DFT results

| compound | space group | system | method | remark | result |
|---|---|---|---|---|---|
| NiCu₂Si | I4̄m2 | - | PBEsol | - | elastic-constant Debye temperature TD 400.4 K |
| NaScH₄ | Cmcm | - | r²SCAN | without LO-TO splitting | highest Γ-point phonon frequency 1480 cm^-1 |
| AuPdSn | P4/nmm | - | HSE06 | - | average volume per atom 18.9 A^3/atom |
| HfSeH2 | R3m | - | vdW-DF-cx | without LO-TO splitting | highest Γ-point phonon frequency 1420 cm^-1 |
| MgSnTe₂ | R3̄m | at 2 GPa | r²SCAN | - | lattice parameter a 4.305 Å; lattice parameter c 42.38 Å; volumetric mass density 5.833 g/cm^3; average distance from each atom to its closest neighbor 3.022 Å; shortest bond length from Te to its first coordination sphere 2.963 Å; maximum first-shell bond length around tellurium 3.141 Å |
| Ti₂MoAlN₂ | Imm2 | - | vdW-DF-cx | - | ΔHf -0.95 eV atom⁻¹ |
| Hf3ZrC2N2 | P-6m2 | - | r²SCAN | - | basal-plane ρe-ph at 300 K 41.83 micro-ohm cm; c-axis resistivity due to electron-phonon scattering at 300 K 24.02 micro-ohm cm; dimensionless electron–phonon coupling λel-ph 0.507; electronic mean free path at T = 300 K 5.994 nm |
| AgCN | P6mm | - | optB86b-vdW | doubtful: it relaxed to a cell whose proportions differ from the given one's by over 8% | single-crystal elastic constant C44 -0.47 GPa |
| SnHf3CGe3 | P3m1 | - | HISS+SOC | - | calculated energy band gap 0.00 eV |
| PbSi₃C₃Sn | Pm | +1% biaxial strain in the (001) plane | r²SCAN+rVV10 | - | DOS within ~0.2 eV of EF 0.284 states/eV per atom; strain energy 2.178 meV atom⁻¹; average in-plane normal stress (+ tensile, − compressive) 2.261 GPa |
| MgHg₃SeTe₃ | R3m | - | HISS | - | calculated energy band gap 0.50 eV |
| W₂MoSiC₄ | P3m1 | - | HSE06 | - | B0 254 GPa |